First-principles data

compound, system, theory, remark, Bader charge of the attacked B [e], Bader charge of the leaving O [e]
borosilicate glass with an atomic ratio B:Si = 4:15 (modeled as Si30B8O72), "reaction B-O + H2 → B-H + H-O of one molecule with one B-O bond, bare site, d(B–O) = 1.38 Å at one site picked for a low product energy, attacked B coordination 3 O, leaving O coordination 2 B, ∠ to bond 130°", r2SCAN+rVV10, the glass is a bond-switching model, 2.43, -1.63